DFT results

HfZrTiSe6 in Cm by LDA (remark: doubtful: it includes the strain energy of another functional's geometry) => formation energy -1.30 eV/atom
Bi2S2Se in Immm by PET-MAD-S 1.6+D3(BJ) (machine-learned potential) => formation energy -0.43 eV/atom
CrSb3S8 in R-3m by MS0 (remark: doubtful: it includes the strain energy of another functional's geometry) => formation energy -0.31 eV/atom
NaGeP in P63mc by LDA (remark: doubtful: it includes the strain energy of another functional's geometry) => formation energy -0.30 eV/atom